In7AlAs8 in F-43m by r2SCAN+rVV10 => V_zz at the Al nucleus 0.00 ×10²¹ V/m²
orthorhombic CuCaSrS3 in No. 63 by r²SCAN => V_zz at the Sr nucleus -3.69 ×10²¹ V/m², Sr quadrupolar asymmetry parameter η_Q 0.71, magnitude of the Sr quadrupole coupling constant 27.2 MHz, highest NQR transition frequency for Sr 4.34 MHz, V_zz at the Ca nucleus 0.55 ×10²¹ V/m², Ca quadrupolar asymmetry parameter η_Q 0.39
orthorhombic Sn2MnBaSe4 in No. 63 by r2SCAN+rVV10 => V_zz at the Ba nucleus 2.98 ×10²¹ V/m², Ba quadrupolar asymmetry parameter η_Q 0.91, magnitude of the Ba quadrupole coupling constant 17.0 MHz, highest NQR transition frequency for Ba 9.59 MHz, V_zz at the Mn nucleus 0.53 ×10²¹ V/m², Mn quadrupolar asymmetry parameter η_Q 0.36
triclinic C9H13N3O in No. 2 by r2SCAN+rVV10 => V_zz at the O nucleus -13.4 ×10²¹ V/m², O quadrupolar asymmetry parameter η_Q 0.55, magnitude of the O quadrupole coupling constant 8.26 MHz, highest NQR transition frequency for O 2.36 MHz
orthorhombic Bi8GaBa4 in No. 25 by r2SCAN+rVV10 => V_zz at the Ga nucleus 2.14 ×10²¹ V/m², Ga quadrupolar asymmetry parameter η_Q 0.64, magnitude of the Ga quadrupole coupling constant 8.87 MHz, highest NQR transition frequency for Ga 4.72 MHz
hexagonal Mn3Sc3Ge2Si in No. 189 by r²SCAN => V_zz at the Si nucleus -1.52 ×10²¹ V/m², Si quadrupolar asymmetry parameter η_Q 0.14
monoclinic Sn6AsTe3S2 in No. 12 by r2SCAN+rVV10 => V_zz at the As nucleus -4.67 ×10²¹ V/m², As quadrupolar asymmetry parameter η_Q 0.32, magnitude of the As quadrupole coupling constant 35.1 MHz, highest NQR transition frequency for As 17.9 MHz, V_zz at the S nucleus -2.01 ×10²¹ V/m², S quadrupolar asymmetry parameter η_Q 0.24
monoclinic Au2AgCs6Br3 in No. 12 by r2SCAN+rVV10 => V_zz at the Ag nucleus 0.154 ×10²¹ V/m², Ag quadrupolar asymmetry parameter η_Q 0.14
hexagonal GaTaTiC in No. 186 by r²SCAN => V_zz at the Ti nucleus 1.73 ×10²¹ V/m², Ti quadrupolar asymmetry parameter η_Q 0.00, magnitude of the Ti quadrupole coupling constant 10.3 MHz, highest NQR transition frequency for Ti 2.21 MHz, V_zz at the Ta nucleus 8.07 ×10²¹ V/m², Ta quadrupolar asymmetry parameter η_Q 0.00
C11H15BO3 in P-1 by r2SCAN+rVV10 => V_zz at the B nucleus 2.95 ×10²¹ V/m², B quadrupolar asymmetry parameter η_Q 0.24, magnitude of the B quadrupole coupling constant 2.90 MHz, highest NQR transition frequency for B 1.46 MHz
orthorhombic titanium(III) oxybromide in No. 59 by r2SCAN+U+rVV10 => V_zz at the Ti nucleus -1.56 ×10²¹ V/m², Ti quadrupolar asymmetry parameter η_Q 0.46, magnitude of the Ti quadrupole coupling constant 9.31 MHz, highest NQR transition frequency for Ti 1.95 MHz, V_zz at the O nucleus -1.91 ×10²¹ V/m², O quadrupolar asymmetry parameter η_Q 0.45
tetragonal GaBa3O4F in No. 140 by r²SCAN => V_zz at the Ga nucleus -3.64 ×10²¹ V/m², Ga quadrupolar asymmetry parameter η_Q 0.00, magnitude of the Ga quadrupole coupling constant 15.1 MHz, highest NQR transition frequency for Ga 7.53 MHz, V_zz at the O nucleus 4.76 ×10²¹ V/m², O quadrupolar asymmetry parameter η_Q 0.54
tetragonal ZnNi4La2Si3 in No. 115 by r²SCAN => V_zz at the La nucleus -6.01 ×10²¹ V/m², La quadrupolar asymmetry parameter η_Q 0.05, magnitude of the La quadrupole coupling constant 29.9 MHz, highest NQR transition frequency for La 6.42 MHz, V_zz at the Zn nucleus 4.01 ×10²¹ V/m², Zn quadrupolar asymmetry parameter η_Q 0.00
orthorhombic Hf5Ge2Si2 in No. 64 by r²SCAN => V_zz at the Ge nucleus 6.43 ×10²¹ V/m², Ge quadrupolar asymmetry parameter η_Q 0.35, magnitude of the Ge quadrupole coupling constant 30.5 MHz, highest NQR transition frequency for Ge 5.03 MHz, V_zz at the Si nucleus 2.41 ×10²¹ V/m², Si quadrupolar asymmetry parameter η_Q 0.10
Ba2In4Ga3Ge in P-4m2 by r²SCAN => V_zz at the Ba nucleus 2.11 ×10²¹ V/m², Ba quadrupolar asymmetry parameter η_Q 0.60, magnitude of the Ba quadrupole coupling constant 12.0 MHz, highest NQR transition frequency for Ba 6.36 MHz, V_zz at the Ge nucleus -9.88 ×10²¹ V/m², Ge quadrupolar asymmetry parameter η_Q 0.00
NbMnNiIr in Pmmm by r²SCAN => V_zz at the Nb nucleus 2.40 ×10²¹ V/m², Nb quadrupolar asymmetry parameter η_Q 0.22, magnitude of the Nb quadrupole coupling constant 18.6 MHz, highest NQR transition frequency for Nb 3.08 MHz, V_zz at the Mn nucleus -2.02 ×10²¹ V/m², Mn quadrupolar asymmetry parameter η_Q 0.09